BaUF6 [#5]; DFT-r2SCAN (remark: the magnetic order is undecided); net spin moment 0.25 μ_B/atom
PbAuF8 [#12]; DFT-r2SCAN; net spin moment 0.00 μ_B/atom
Ni3TeO6 [R-3]; r2SCAN+U; net spin moment 0.00 μ_B/atom
YbCuP [#194]; DFT-r2SCAN; net spin moment 0.00 μ_B/atom
ordered LiBa0.5Ca0.5I3 [#38]; DFT-r2SCAN; net spin moment 0.00 μ_B/atom
ordered Sr0.5Ca0.5Co2As2 [#65]; DFT-r2SCAN; net spin moment 0.30 μ_B/atom
Ca2Zr3O8 [#12]; DFT-r2SCAN; net spin moment 0.00 μ_B/atom
Li2BeO2 [#15]; DFT-r2SCAN; net spin moment 0.00 μ_B/atom
Mn5AlGe2B [#63]; DFT-r2SCAN; net spin moment 1.52 μ_B/atom
Ba2EuI5Br [#1]; DFT-PBE; net spin moment 0.78 μ_B/atom
VOF2 [#129]; r2SCAN+rVV10; net spin moment 0.00 μ_B/atom
CuVF5 [#15]; r2SCAN+U; net spin moment 0.00 μ_B/atom
TmMg3 [#166]; DFT-PBE (remark: 4f moments left out); net spin moment 0.00 μ_B/atom
K2AgPdF6 [I4/m]; DFT-r2SCAN; net spin moment 0.10 μ_B/atom
CaTh2Ti2N6 [#139]; DFT-r2SCAN; net spin moment 0.00 μ_B/atom
K2Mn3S4 [#21]; DFT-PBE; net spin moment 0.56 μ_B/atom